With transition-state theory on rev-vdW-DF2//r²SCAN+rVV10 (no better than guessing on published processes), we obtain for the initial uptake of bis(ethylcyclopentadienyl)ruthenium after the inhibitor butanal (100 Pa; a full layer wherever it stays) on clean Mo(110) vs. SiOCH modelled as methylated a-SiO2 with 2.8 Si-CH3/nm² and 1.4 OH/nm² (precursor at 10 Pa) (remark: this method missed its lab check on sticking probabilities; first steps on ideal surfaces, not a film's selectivity; one patch of a glass that a learned potential made; the slab may have a lower form; this approach missed its lab check on selectivity; uptake on Mo(110) may be too high; uptake on SiOCH may be too high) a log10 of the uptake rate on Mo(110) over that on SiOCH (250 °C) of -11.0 and a log10 of the uptake rate on Mo(110) over that on SiOCH (350 °C) of -9.9.